## CaPd2P (space group Pnma)
r2SCAN results
plasma frequency: 2.44 eV
rms Fermi velocity: 3.19 ×10⁵ m/s
resistivity times mean free path: 28.3 ×10⁻¹⁶ Ω m²
lowest plasma frequency: 1.62 eV
highest plasma frequency: 3.19 eV
resistivity times mean free path along best axis: 18.3 ×10⁻¹⁶ Ω m²

## Ti8CrGe2 (space group #71)
r2SCAN results
plasma frequency: 1.91 eV
rms Fermi velocity: 2.00 ×10⁵ m/s
resistivity times mean free path: 29.7 ×10⁻¹⁶ Ω m²
lowest plasma frequency: 1.40 eV
highest plasma frequency: 2.15 eV
resistivity times mean free path along best axis: 24.6 ×10⁻¹⁶ Ω m²

## ordered Sr0.375Ca0.625 (space group #65)
r2SCAN results
plasma frequency: 3.11 eV
rms Fermi velocity: 3.85 ×10⁵ m/s
resistivity times mean free path: 21.7 ×10⁻¹⁶ Ω m²
lowest plasma frequency: 2.98 eV
highest plasma frequency: 3.20 eV
resistivity times mean free path along best axis: 20.8 ×10⁻¹⁶ Ω m²

## Sr2PtAgAl4 (space group #38)
r2SCAN results
plasma frequency: 4.29 eV
rms Fermi velocity: 6.10 ×10⁵ m/s
resistivity times mean free path: 17.4 ×10⁻¹⁶ Ω m²
lowest plasma frequency: 3.62 eV
highest plasma frequency: 4.90 eV
resistivity times mean free path along best axis: 14.6 ×10⁻¹⁶ Ω m²

## Y3Pd2Sn3 (space group Cmcm)
r2SCAN results
plasma frequency: 2.56 eV
rms Fermi velocity: 4.38 ×10⁵ m/s
resistivity times mean free path: 36.0 ×10⁻¹⁶ Ω m²
lowest plasma frequency: 1.91 eV
highest plasma frequency: 3.10 eV
resistivity times mean free path along best axis: 27.2 ×10⁻¹⁶ Ω m²

## Ca4HgCdPb2 (space group R-3m)
r2SCAN results
plasma frequency: 1.12 eV
rms Fermi velocity: 3.88 ×10⁵ m/s
resistivity times mean free path: 177 ×10⁻¹⁶ Ω m²
lowest plasma frequency: 1.12 eV
highest plasma frequency: 1.13 eV
resistivity times mean free path along best axis: 176 ×10⁻¹⁶ Ω m²

## TlYbInTe3 (space group #63)
r2SCAN+rVV10 results
plasma frequency: 0.93 eV
rms Fermi velocity: 1.53 ×10⁵ m/s
resistivity times mean free path: 152 ×10⁻¹⁶ Ω m²
lowest plasma frequency: 0.67 eV
highest plasma frequency: 1.28 eV
resistivity times mean free path along best axis: 81.1 ×10⁻¹⁶ Ω m²

## Hf2CuGa3 (space group #166)
r2SCAN results
plasma frequency: 3.67 eV
rms Fermi velocity: 3.99 ×10⁵ m/s
resistivity times mean free path: 15.8 ×10⁻¹⁶ Ω m²
lowest plasma frequency: 3.38 eV
highest plasma frequency: 3.81 eV
resistivity times mean free path along best axis: 14.9 ×10⁻¹⁶ Ω m²

## AgInGaBi (space group #216)
r2SCAN results
plasma frequency: 4.38 eV
rms Fermi velocity: 9.14 ×10⁵ m/s
resistivity times mean free path: 25.7 ×10⁻¹⁶ Ω m²

## Ti3Ru4Sn (space group #47)
r2SCAN results
plasma frequency: 2.14 eV
rms Fermi velocity: 4.57 ×10⁵ m/s
resistivity times mean free path: 51.8 ×10⁻¹⁶ Ω m²
lowest plasma frequency: 1.58 eV
highest plasma frequency: 2.81 eV
resistivity times mean free path along best axis: 32.8 ×10⁻¹⁶ Ω m²

## YMgZr (space group Pmmn)
r2SCAN results
plasma frequency: 2.91 eV
rms Fermi velocity: 3.29 ×10⁵ m/s
resistivity times mean free path: 20.8 ×10⁻¹⁶ Ω m²
lowest plasma frequency: 2.10 eV
highest plasma frequency: 3.59 eV
resistivity times mean free path along best axis: 12.9 ×10⁻¹⁶ Ω m²

## Ti4C2As (space group #63)
r2SCAN results
plasma frequency: 2.71 eV
rms Fermi velocity: 3.10 ×10⁵ m/s
resistivity times mean free path: 22.0 ×10⁻¹⁶ Ω m²
lowest plasma frequency: 2.18 eV
highest plasma frequency: 3.37 eV
resistivity times mean free path along best axis: 14.2 ×10⁻¹⁶ Ω m²

## YIrAl (space group #57)
r2SCAN results
plasma frequency: 3.51 eV
rms Fermi velocity: 4.02 ×10⁵ m/s
resistivity times mean free path: 17.7 ×10⁻¹⁶ Ω m²
lowest plasma frequency: 2.08 eV
highest plasma frequency: 4.47 eV
resistivity times mean free path along best axis: 11.8 ×10⁻¹⁶ Ω m²

## La4Sn2P (space group #12)
r2SCAN results
plasma frequency: 2.12 eV
rms Fermi velocity: 2.91 ×10⁵ m/s
resistivity times mean free path: 34.6 ×10⁻¹⁶ Ω m²
lowest plasma frequency: 1.52 eV
highest plasma frequency: 2.52 eV
resistivity times mean free path along best axis: 27.1 ×10⁻¹⁶ Ω m²

## Y2MnIr3Ge4 (space group #115)
r2SCAN results
plasma frequency: 3.06 eV
rms Fermi velocity: 3.46 ×10⁵ m/s
resistivity times mean free path: 20.2 ×10⁻¹⁶ Ω m²
lowest plasma frequency: 1.78 eV
highest plasma frequency: 3.54 eV
resistivity times mean free path along best axis: 15.7 ×10⁻¹⁶ Ω m²

## UNi2SiC (space group #63)
r2SCAN results
plasma frequency: 1.95 eV
rms Fermi velocity: 1.59 ×10⁵ m/s
resistivity times mean free path: 23.5 ×10⁻¹⁶ Ω m²
lowest plasma frequency: 1.54 eV
highest plasma frequency: 2.21 eV
resistivity times mean free path along best axis: 20.0 ×10⁻¹⁶ Ω m²